1. Sc5TiIn6 (Immm), (001) surface, 13.3 Å film: r2SCAN mean distance to the nearest neighbour 3.081 Å, distance between the film's outermost nuclei 11.28 Å, shortest distance between two atoms 3.021 Å
2. ZrCoSi (Pnma), (001) surface, 10.6 Å film: HSE06 density of states within about 0.2 eV of the Fermi level 0.550 states/eV per atom